- B-Ta₂O₅, In at the Ta position: DD-RSH-CAM ZPL position for electron capture by a center of charge -1 3.48 eV, reorganisation energy λ for electron capture by a centre of charge -1 1.85 eV, ⟨ħω⟩ (e⁻ capture, initial q = -1) 50 meV, lower-bound estimate of the Huang–Rhys parameter S for electron trapping in charge state -1 36.9, classical CC-diagram barrier to nonradiative electron trapping by a defect of charge -1 0.36 eV, emission maximum assuming radiative electron capture by a center of charge -1 1.63 eV
- CaF₂ in #225, B at the Ca position: r2SCAN with HSE06 band edges (remark: this method missed its lab check on levels) ZPL (h⁺ capture at q = -2) 8.31 eV, d_FC (hole capture, initial charge state -2) 1.73 eV, average phonon energy for hole capture in charge state -2 80 meV, lower bound on the electron–phonon coupling strength (Huang–Rhys S) for hole capture at defect charge -2 21.6, classical barrier for nonradiative hole capture in charge state -2 6.24 eV, emission FWHM at 300 K for hole capture in charge state -2 0.92 eV
- zincblende GeSi in #216, Ni at the Ge position: DD-RSH-CAM (remark: this method missed its lab check on levels) ZPL position for electron capture by a center of charge 0 0.80 eV
- ferroelectric LiTaO₃, Mo at the Ta position: r2SCAN with HSE06 band edges (remark: a charge may not be stable) ZPL (h⁺ capture at q = 0) 3.59 eV, d_FC (hole capture, initial charge state 0) 1.04 eV, average phonon energy for hole capture in charge state 0 84 meV, lower bound on the electron–phonon coupling strength (Huang–Rhys S) for hole capture at defect charge 0 12.4, classical barrier for nonradiative hole capture in charge state 0 1.55 eV, emission FWHM at 300 K for hole capture in charge state 0 0.73 eV
- GaAl₇N₈ in #8, Ti in an interstitial position, chemically ordered alloy: DD-RSH-CAM (remark: a lower state may be missing; this method missed its lab check on levels) ZPL position for electron capture by a center of charge +3 3.45 eV, reorganisation energy λ for electron capture by a centre of charge +3 1.12 eV, emission maximum assuming radiative electron capture by a center of charge +3 2.33 eV, emission linewidth at 300 K for electron capture by the +3 charge state 0.73 eV
- rhombohedral LiNbO₃ in #161, Cr at the Li position: HSE (remark: this method missed its lab check on levels) ZPL position for electron capture by a center of charge +3 3.77 eV, reorganisation energy λ for electron capture by a centre of charge +3 1.14 eV, ⟨ħω⟩ (e⁻ capture, initial q = +3) 78 meV, lower-bound estimate of the Huang–Rhys parameter S for electron trapping in charge state +3 14.6, classical CC-diagram barrier to nonradiative electron trapping by a defect of charge +3 1.51 eV, emission maximum assuming radiative electron capture by a center of charge +3 2.63 eV
- ScAl₇N₈ in #8, Zn at the Al position, alloy with ordered site occupancy, 2a crystallographic site with 4 adjacent nitrogen atoms, 1.91 Å away on average: HSE (remark: not checked against measurements) ZPL position for electron capture by a center of charge 0 4.36 eV, reorganisation energy λ for electron capture by a centre of charge 0 0.62 eV, ⟨ħω⟩ (e⁻ capture, initial q = 0) 73 meV, lower-bound estimate of the Huang–Rhys parameter S for electron trapping in charge state 0 8.5, classical CC-diagram barrier to nonradiative electron trapping by a defect of charge 0 5.68 eV, emission maximum assuming radiative electron capture by a center of charge 0 3.74 eV
- Al₇BN₈ in #8, In at the Al position, ordered-alloy cell, site 4b, N coordination number 4, mean interatomic distance to these N atoms 1.90 Å: DD-RSH-CAM ZPL position for electron capture by a center of charge +3 5.17 eV, reorganisation energy λ for electron capture by a centre of charge +3 1.10 eV, ⟨ħω⟩ (e⁻ capture, initial q = +3) 88 meV, lower-bound estimate of the Huang–Rhys parameter S for electron trapping in charge state +3 12.5, classical CC-diagram barrier to nonradiative electron trapping by a defect of charge +3 3.77 eV, emission maximum assuming radiative electron capture by a center of charge +3 4.07 eV
- monoclinic HfO₂, Cr at the Hf position: r2SCAN with HSE06 band edges (remark: this method missed its lab check on levels) ZPL position for electron capture by a center of charge 0 3.89 eV, reorganisation energy λ for electron capture by a centre of charge 0 1.07 eV, ⟨ħω⟩ (e⁻ capture, initial q = 0) 75 meV, lower-bound estimate of the Huang–Rhys parameter S for electron trapping in charge state 0 14.3, classical CC-diagram barrier to nonradiative electron trapping by a defect of charge 0 1.86 eV, emission linewidth at 300 K for electron capture by the 0 charge state 0.70 eV
- Si2ON2 in Cmc21, Ru on Si's site: r2SCAN with HSE06 band edges ZPL (h⁺ capture at q = -1) 3.76 eV, d_FC (hole capture, initial charge state -1) 1.15 eV, average phonon energy for hole capture in charge state -1 77 meV, lower bound on the electron–phonon coupling strength (Huang–Rhys S) for hole capture at defect charge -1 14.9, classical barrier for nonradiative hole capture in charge state -1 1.49 eV, emission FWHM at 300 K for hole capture in charge state -1 0.74 eV
- HfZrO4 in Cmmm, F on O's site, on the 4g site with 1 Hf + 2 Zr neighbours at a mean 2.10 Å: r2SCAN with HSE06 band edges + a polaron self-interaction correction (remark: this method missed its lab check on levels) ZPL (h⁺ capture at q = 0) 4.67 eV, d_FC (hole capture, initial charge state 0) 0.91 eV, average phonon energy for hole capture in charge state 0 78 meV, lower bound on the electron–phonon coupling strength (Huang–Rhys S) for hole capture at defect charge 0 11.6, classical barrier for nonradiative hole capture in charge state 0 3.90 eV, emission FWHM at 300 K for hole capture in charge state 0 0.66 eV
- monoclinic ZrO₂, Mg in an interstitial position: r2SCAN with HSE06 band edges + a polaron self-interaction correction (remark: a lower state may be missing) ZPL (h⁺ capture at q = +1) 4.39 eV, d_FC (hole capture, initial charge state +1) 0.83 eV, average phonon energy for hole capture in charge state +1 69 meV, lower bound on the electron–phonon coupling strength (Huang–Rhys S) for hole capture at defect charge +1 12.0, classical barrier for nonradiative hole capture in charge state +1 3.81 eV, emission FWHM at 300 K for hole capture in charge state +1 0.60 eV
- B-Nb₂O₅, Al in an interstitial position: HSE (remark: a lower state may be missing; this method missed its lab check on levels) ZPL (h⁺ capture at q = +2) 3.62 eV, d_FC (hole capture, initial charge state +2) 0.96 eV, average phonon energy for hole capture in charge state +2 87 meV, lower bound on the electron–phonon coupling strength (Huang–Rhys S) for hole capture at defect charge +2 11.1, classical barrier for nonradiative hole capture in charge state +2 1.84 eV, photoluminescence peak energy for radiative recombination of a valence-band hole with the defect in charge state +2 2.66 eV
- AlN, W at the Al position: HSE ZPL position for electron capture by a center of charge +2 3.34 eV, reorganisation energy λ for electron capture by a centre of charge +2 0.84 eV, ⟨ħω⟩ (e⁻ capture, initial q = +2) 98 meV, lower-bound estimate of the Huang–Rhys parameter S for electron trapping in charge state +2 8.5, classical CC-diagram barrier to nonradiative electron trapping by a defect of charge +2 1.87 eV, emission maximum assuming radiative electron capture by a center of charge +2 2.50 eV
- trigonal Te in #152, Cr in an interstitial position: r2SCAN+rVV10 with HSE06 band edges (remark: an unsure finite-size correction; a lower state may be missing; a charge may not be stable; this method missed its lab check on levels) ZPL position for electron capture by a center of charge +2 0.44 eV, reorganisation energy λ for electron capture by a centre of charge +2 0.16 eV, ⟨ħω⟩ (e⁻ capture, initial q = +2) 8 meV, lower-bound estimate of the Huang–Rhys parameter S for electron trapping in charge state +2 19.3, classical CC-diagram barrier to nonradiative electron trapping by a defect of charge +2 0.13 eV, emission linewidth at 300 K for electron capture by the +2 charge state 0.21 eV
- MgO, Ba at the Mg position: HSE ZPL position for electron capture by a center of charge +1 5.98 eV, reorganisation energy λ for electron capture by a centre of charge +1 1.08 eV, ⟨ħω⟩ (e⁻ capture, initial q = +1) 77 meV, lower-bound estimate of the Huang–Rhys parameter S for electron trapping in charge state +1 14.0, classical CC-diagram barrier to nonradiative electron trapping by a defect of charge +1 5.59 eV, emission maximum assuming radiative electron capture by a center of charge +1 4.90 eV
- YAl3N4 in Cm, interstitial B, an ordered alloy: DD-RSH-CAM (remark: a lower state may be missing; a charge may not be stable; this method missed its lab check on levels) ZPL (h⁺ capture at q = 0) 3.66 eV, d_FC (hole capture, initial charge state 0) 1.25 eV, average phonon energy for hole capture in charge state 0 86 meV, classical barrier for nonradiative hole capture in charge state 0 1.16 eV, photoluminescence peak energy for radiative recombination of a valence-band hole with the defect in charge state 0 2.41 eV, emission FWHM at 300 K for hole capture in charge state 0 0.80 eV
- 2H-MoSe₂ in #194, F at the Se position: HSE (remark: this method missed its lab check on levels) ZPL position for electron capture by a center of charge +1 0.83 eV, reorganisation energy λ for electron capture by a centre of charge +1 0.34 eV, ⟨ħω⟩ (e⁻ capture, initial q = +1) 15 meV, lower-bound estimate of the Huang–Rhys parameter S for electron trapping in charge state +1 22.4, classical CC-diagram barrier to nonradiative electron trapping by a defect of charge +1 0.17 eV, emission maximum assuming radiative electron capture by a center of charge +1 0.49 eV
- 4H-SiC in #186, O at the C position, site 2b, first coordination shell 4 × Si, average site–Si distance 1.88 Å: r2SCAN with HSE06 band edges ZPL (h⁺ capture at q = +1) 2.16 eV, d_FC (hole capture, initial charge state +1) 0.52 eV, average phonon energy for hole capture in charge state +1 67 meV, lower bound on the electron–phonon coupling strength (Huang–Rhys S) for hole capture at defect charge +1 7.8, classical barrier for nonradiative hole capture in charge state +1 1.31 eV, emission FWHM at 300 K for hole capture in charge state +1 0.47 eV
- tetragonal PbTiO₃, Hf at the Pb position: r2SCAN with HSE06 band edges ZPL (h⁺ capture at q = +1) 2.79 eV, d_FC (hole capture, initial charge state +1) 0.75 eV, average phonon energy for hole capture in charge state +1 79 meV, lower bound on the electron–phonon coupling strength (Huang–Rhys S) for hole capture at defect charge +1 9.4, classical barrier for nonradiative hole capture in charge state +1 1.40 eV, emission FWHM at 300 K for hole capture in charge state +1 0.60 eV
- hexagonal BN, As in an interstitial position: DD-RSH-CAM (remark: a lower state may be missing; this method missed its lab check on levels) ZPL position for electron capture by a center of charge +1 3.84 eV, reorganisation energy λ for electron capture by a centre of charge +1 0.61 eV, ⟨ħω⟩ (e⁻ capture, initial q = +1) 87 meV, classical CC-diagram barrier to nonradiative electron trapping by a defect of charge +1 4.30 eV, emission maximum assuming radiative electron capture by a center of charge +1 3.23 eV, emission linewidth at 300 K for electron capture by the +1 charge state 0.56 eV
- InAl7N8 in Cm, As on N's site, an ordered alloy, on the 2a site with 4 Al neighbours at a mean 1.94 Å: HSE ZPL position for electron capture by a center of charge +1 3.46 eV, reorganisation energy λ for electron capture by a centre of charge +1 0.76 eV, ⟨ħω⟩ (e⁻ capture, initial q = +1) 63 meV, lower-bound estimate of the Huang–Rhys parameter S for electron trapping in charge state +1 12.1, classical CC-diagram barrier to nonradiative electron trapping by a defect of charge +1 2.40 eV, emission maximum assuming radiative electron capture by a center of charge +1 2.70 eV
- diamond-cubic Ge in Fd-3m, interstitial P: HSE (remark: an unsure finite-size correction; a lower state may be missing; a charge may not be stable; this method missed its lab check on levels) ZPL (h⁺ capture at q = 0) 0.43 eV, d_FC (hole capture, initial charge state 0) 0.47 eV, average phonon energy for hole capture in charge state 0 15 meV, lower bound on the electron–phonon coupling strength (Huang–Rhys S) for hole capture at defect charge 0 31.5, classical barrier for nonradiative hole capture in charge state 0 0.00 eV
- alpha-Si₃N₄, Sb at the Si position, Wyckoff 6c, CN = 4 (N), d_avg = 1.74 Å: r2SCAN with HSE06 band edges (remark: this method missed its lab check on levels) ZPL position for electron capture by a center of charge 0 3.37 eV, reorganisation energy λ for electron capture by a centre of charge 0 1.98 eV, ⟨ħω⟩ (e⁻ capture, initial q = 0) 59 meV, classical CC-diagram barrier to nonradiative electron trapping by a defect of charge 0 0.24 eV, emission linewidth at 300 K for electron capture by the 0 charge state 0.89 eV